An O atom (neighbours Ga at 1.81 Å (which has 4 O), Ga at 1.92 Å (5 O), In at 2.15 Å (6 O)) in a-InGaZnO (In:Ga:Zn = 1:4:1) (defect-free, quenched sample 6, 1 eV broadening, energy scale calibrated to ZnO's measured peak) was studied in r2SCAN with half a core hole (remark: not checked against measurements; a learned potential made the glass), where its peak cross-section of the O K-edge absorption (1st of 4 peaks) equals 1.19 Mb, its peak cross-section of the O K-edge absorption (2nd of 4 peaks) equals 0.98 Mb, its peak cross-section of the O K-edge absorption (3rd of 4 peaks) equals 0.73 Mb and its peak cross-section of the O K-edge absorption (4th of 4 peaks) equals 0.68 Mb.
An O atom (neighbours In at 2.15 Å (which has 5 O), In at 2.17 Å (5 O), In at 2.27 Å (6 O), In at 2.38 Å (6 O); 2.65 Å from the defect) at an O vacancy (charge +2; the missing O was bonded to 4 In; nearest metals In at 2.2 Å, In at 2.4 Å, In at 2.5 Å, In at 2.8 Å and Zn at 3.3 Å) in a-InGaZnO (In:Ga:Zn = 3:1:1) (1 eV broadening, energy scale calibrated to ZnO's measured peak) was studied in r2SCAN with half a core hole (remark: not checked against measurements; a learned potential made the glass; includes a lasting rearrangement of the glass), where its peak cross-section of the O K-edge absorption (1st of 2 peaks) equals 1.42 Mb and its peak cross-section of the O K-edge absorption (2nd of 2 peaks) equals 0.87 Mb.
Within LAK with a full core hole on r2SCAN geometries, an O atom (neighbours Zn at 1.97 Å (which has 4 O), Zn at 1.98 Å (5 O), In at 2.10 Å (6 O), In at 2.27 Å (5 O)) in a-InGaZnO (In:Ga:Zn = 1:1:4) (defect-free, quenched sample 6, 1 eV broadening, energy scale calibrated to ZnO's measured peak) (remark: not checked against measurements; a learned potential made the glass) is found to have a peak cross-section of the O K-edge absorption (1st of 2 peaks) of 0.66 Mb and a peak cross-section of the O K-edge absorption (2nd of 2 peaks) of 1.08 Mb.
An O atom (neighbours Zn at 1.97 Å (which has 4 O), Zn at 2.03 Å (5 O), In at 2.21 Å (6 O), In at 2.22 Å (6 O); 3.74 Å from the defect) at an O vacancy (charge +2; the missing O was bonded to 3 In; nearest metals In at 2.1 Å, In at 2.3 Å, In at 2.9 Å, Zn at 2.9 Å and Zn at 3.1 Å) in amorphous In-Zn oxide (In:Zn = 1:5) (1 eV broadening, energy scale calibrated to ZnO's measured peak) was studied in LAK with a full core hole on r2SCAN geometries (remark: not checked against measurements; a learned potential made the glass; includes a lasting rearrangement of the glass), where its peak cross-section of the O K-edge absorption (1st of 3 peaks) equals 0.98 Mb, its peak cross-section of the O K-edge absorption (2nd of 3 peaks) equals 0.94 Mb and its peak cross-section of the O K-edge absorption (3rd of 3 peaks) equals 0.81 Mb.